Computed values

| compound | space group | functional | remark | ΔE_mix vs. R3̄ Te₄O₉ and R3̄ Se₄O₉ [meV atom⁻¹] |
|---|---|---|---|---|
| TeSe₇O₁₈ | R3 | LDA | doubtful: it includes the strain energy of another functional's geometry | -31.25 |